rhombohedral CsPt$_{2}$S$_{3}$ in No. 166
functional: DFT-PBEsol
mean atomic volume: 25.3 Å³/atom